Simulation summary

Calculations on rhombohedral Bi$_2$GaO$_6$Sc (space group R3) with GGA-PBE yield an incompressibility of 98 GPa.